Formula	Space group	Case	Functional	Remark	Result
La2Pt2Hg	Immm	-	HSE06	-	density of states within about 0.2 eV of the Fermi level 0.400 states/eV per atom; shear modulus (Hill average) 29.57 GPa; Young's modulus (Hill average) 79.94 GPa; Poisson's ratio (Hill average) 0.352; longitudinal speed of sound in a polycrystal 3.283 km/s; transverse speed of sound in a polycrystal 1.570 km/s
Na$_{2}$TiCrTe$_{4}$	No. 10	-	r²SCAN+rVV10	doubtful	density of states within about 0.2 eV of the Fermi level 0.251 states/eV per atom
SrPd$_{2}$SiSb	No. 107	-	HSE06	-	density of states within about 0.2 eV of the Fermi level 0.362 states/eV per atom; shear modulus (Hill average) 35.44 GPa; Young's modulus (Hill average) 93.61 GPa; elastic constant C11 149.1 GPa; elastic constant C12 39.58 GPa; elastic constant C13 68.11 GPa
Mg$_{3}$ZnNi$_{2}$In$_{3}$	No. 189	-	r²SCAN+rVV10	-	density of states within about 0.2 eV of the Fermi level 0.234 states/eV per atom
LiCu$_{2}$BiS$_{4}$	No. 121	+1.5% (001) biaxial strain, out-of-plane dimension fixed	LDA	-	density of states within about 0.2 eV of the Fermi level 0.477 states/eV per atom
Ag$_{2}$CuSn	No. 44	-	PBEsol	-	density of states within about 0.2 eV of the Fermi level 0.261 states/eV per atom; mean Fermi velocity 9.150 10⁵ m/s; shear modulus (Hill average) 24.87 GPa; Young's modulus (Hill average) 69.25 GPa; Drude plasma energy (mean over directions) 6.635 eV; Drude plasma energy (in the basal plane) 7.104 eV
SrRuGe3	I4mm	-	AM05	-	density of states within about 0.2 eV of the Fermi level 0.555 states/eV per atom
Ta2MoN3	R32	+1% uniaxial strain along [0001]	WC	-	density of states within about 0.2 eV of the Fermi level 0.398 states/eV per atom